Computed values

## single Mn-for-Ru substitution in the uppermost atomic plane of Ru(10-11)
BEEF-vdW on rescaled rev-vdW-DF2 geometries results
remark: the same calculation in rev-vdW-DF2 missed its lab check on pure metals
substitution energy (Mn taken from a free Mn atom, Ru returned to solid Ru): -3.70 eV
segregation energy (from the like site 4.4 Å deep, negative if this site is favored): -0.40 eV

## one Ir atom filling a monovacancy 1.4 Å beneath the Mo(100) surface
rev-vdW-DF2 results
remark: this method missed its lab check on pure metals
substitution energy (Ir taken from solid Ir, Mo returned to solid Mo): 0.20 eV
segregation energy (from the like site 4.6 Å deep, negative if this site is favored): 0.14 eV

## nickel replacing one tantalum atom 3.3 Å below the nitrogen-terminated (10-11) face of ε-phase TaN
r2SCAN+rVV10 on rescaled rev-vdW-DF2 geometries results
remark: the same calculation in rev-vdW-DF2 missed its lab check on pure metals
substitution energy (Ni taken from ferromagnetic solid Ni, Ta returned to solid Ta): 3.40 eV

## Si-terminated TaSi2(10-12) with one Ta atom 4.2 Å below the surface replaced by Ir
r2SCAN+rVV10 on rescaled rev-vdW-DF2 geometries results
remark: the same calculation in rev-vdW-DF2 missed its lab check on pure metals
substitution energy (Ir taken from solid Ir, Ta returned to solid Ta): 1.17 eV

## As-substituted NiAl(100) (Al-terminated, one Al → As, site depth 5.7 Å)
r2SCAN+rVV10 on rescaled rev-vdW-DF2 geometries results
remark: the same calculation in rev-vdW-DF2 missed its lab check on pure metals; the clean slab may be magnetic; run without spin, though it may be magnetic
substitution energy (As taken from gaseous AsH3 minus 3/2 H2, Al returned to solid Al): 1.21 eV

## Sc_Al in Al3Ta(110) (Al-terminated, top-plane site)
RPBE on rescaled rev-vdW-DF2 geometries results
remark: the same calculation in rev-vdW-DF2 missed its lab check on pure metals
substitution energy (Sc taken from solid Sc, Al returned to solid Al): 0.36 eV
segregation energy (from the like site 5.3 Å deep, negative if this site is favored): -0.68 eV

## Sc substituted for one Si atom in the top plane of the Si-terminated C49-TiSi2(021) surface, a < c < b setting
BEEF-vdW on rescaled rev-vdW-DF2 geometries results
remark: the same calculation in rev-vdW-DF2 missed its lab check on pure metals; the real surface would probably be partly covered by its own adatoms
substitution energy (Sc taken from solid Sc, Si returned to solid Si): -0.16 eV
segregation energy (from the like site 5.4 Å deep, negative if this site is favored): -1.25 eV

## Sc-terminated ScSi(010) with one Si atom 5.4 Å below the surface replaced by Zr, axis convention c < a < b
rev-vdW-DF2 results
remark: this method missed its lab check on pure metals; run without spin, though it may be magnetic
substitution energy (Zr taken from solid Zr, Si returned to solid Si): 3.67 eV

## substitutional vanadium on an tungsten site in a-Ru46W28N26, unweighted average over sites
r2SCAN results
remark: not checked against measurements; a learned potential made the glass; only 2 sites gave a value
substitution energy (against bulk V and bulk W): -1.06 eV

## Si-terminated CoSi2(111) with one Co atom 3.8 Å below the surface replaced by Pd
BEEF-vdW on rescaled rev-vdW-DF2 geometries results
remark: the same calculation in rev-vdW-DF2 missed its lab check on pure metals; the thin clean slab is slightly more stable with its upper planes slid
substitution energy (Pd taken from solid Pd, Co returned to ferromagnetic solid Co): 0.82 eV

## Pd in place of one Ti atom in the top plane of the Ti(0001) surface
RPBE on rescaled rev-vdW-DF2 geometries results
remark: the same calculation in rev-vdW-DF2 missed its lab check on pure metals; magnetic, but relaxed without spin
substitution energy (Pd taken from solid Pd, Ti returned to solid Ti): -1.47 eV
segregation energy (from the like site 4.5 Å deep, negative if this site is favored): -0.56 eV

## Ir in place of one Si atom in the top plane of the Si/Ti-terminated TiSi(210) surface, axes b < c < a
r2SCAN+rVV10 on rescaled rev-vdW-DF2 geometries results
remark: the same calculation in rev-vdW-DF2 missed its lab check on pure metals
substitution energy (Ir taken from solid Ir, Si returned to solid Si): 1.17 eV
segregation energy (from the like site 5.0 Å deep, negative if this site is favored): 0.47 eV

## one niobium atom incorporated on the aluminum sublattice of RuAl at 2.1 Å below the Al/Ru-terminated (110) face
r2SCAN+rVV10 on rescaled rev-vdW-DF2 geometries results
remark: the same calculation in rev-vdW-DF2 missed its lab check on pure metals; the slab may have a lower magnetic state
substitution energy (Nb taken from solid Nb, Al returned to solid Al): -0.29 eV
segregation energy (from the like site 4.2 Å deep, negative if this site is favored): -0.06 eV

## one Zr atom filling a monovacancy 3.7 Å beneath the Rh(100) surface
BEEF-vdW on rescaled rev-vdW-DF2 geometries results
remark: the same calculation in rev-vdW-DF2 missed its lab check on pure metals
substitution energy (Zr taken from solid Zr, Rh returned to solid Rh): -2.08 eV

## amorphous W50Si20N30 with one W atom replaced by Sb, unweighted average over sites
r2SCAN results
remark: not checked against measurements; a learned potential made the glass
substitution energy (against bulk Sb and bulk W): 2.04 eV

## Zr on Ru's site in amorphous Ru46W28N26, mean over sites
RPBE on r2SCAN geometries results
remark: not checked against measurements; a learned potential made the glass; the glass settled further at some sites; only 2 sites gave a value
substitution energy (against bulk Zr and bulk Ru): -1.51 eV